Simulation summary

Task: estimate the r2SCAN+rVV10 with HSE06 band edges result for a Ta(110)/NaTaO₃(001) stack.
Answer: n-type Schottky barrier height 0.07 eV

Task: estimate the r2SCAN with hybrid band edges result for the a-Ta₀.₉Ga₀.₁O₂.₄/4H-SiC heterojunction (remark: a learned potential made the glass; this method failed a lab check: barrier for electrons).
Answer: ΔEc (barrier for electrons) 0.277 eV